Simulation summary

[r2SCAN+rVV10] Bi2Zn2Mn3In4Te8 (Pmm2): magnetization allowing for noncollinear spins = 0.02 T, energy of the FM state above the lowest magnetic order (collinear or noncollinear) = 74 meV per magnetic atom
[r2SCAN+U] Fe2MoO6 (R3m): magnetization allowing for noncollinear spins = 0.00 T, net magnetic moment per magnetic atom with unconstrained spin directions = 0.00 μ_B